Calculated properties

Mg2CdZn3O6 (P31m); DFT-PBE; density ρ 4.851 g/cm^3; average nearest-neighbour interatomic distance 2.004 Å; lattice constant a 5.806 Å; c lattice constant 5.315 Å; mean separation ⟨d⟩ between cadmium and its 4 closest neighbors 2.215 Å; mean separation ⟨d⟩ between magnesium and its 4 closest neighbors 1.973 Å
YNiAl (P-62m); DFT-PBE; density ρ 5.289 g/cm^3; average nearest-neighbour interatomic distance 2.694 Å; lattice constant a 6.974 Å; c lattice constant 3.904 Å; mean separation ⟨d⟩ between nickel and its 9 closest neighbors 2.769 Å [measured: a = 7.04, c = 3.84 Å (ZrNiAl type)]